DFT results

We ran DFT (PBE) on an atomically thin sheet of GeBi2Te4 (uniaxial ΔL/L_0 = -1% along the in-plane direction orthogonal to a shortest lattice vector) and found that its calculated lowest direct bandgap is 0.593 eV. We ran GW (G₀W₀@PBE) on In2AuCl3 (#164) and found that its calculated lowest direct bandgap is 2.027 eV.